Computed values

cubic GaAs, H interstitial, charge -1, atom: As with 4 Ga at 2.44 to 2.91 Å, 4.6 Å from the defect by r2SCAN ΔSCF (remark: such values missed their lab check; one k-point can split like atoms by about 0.3 eV) => E_B(As 3d) − E_B(As 3d, perfect crystal) -0.68 eV, As 3d initial-state CLS vs. defect-free bulk -0.64 eV, screening contribution to the As 3d binding-energy shift with respect to the pristine crystal -0.04 eV